First-principles data

Within PET-OMAD-S (machine-learned potential), ZnTe (ε<sub>biax</sub> = +2.4% in the (001) plane) is found to have an energy relative to the unstrained structure of 5.998 meV per atom and an average in-plane stress (tensile positive) of 1.410 GPa. Na<sub>2</sub>TaNbO<sub>6</sub> (space group P4/mmm) was studied in HSE06@PBE, where its calculated lowest direct band-gap energy E<sub>dir</sub> equals 3.828 eV.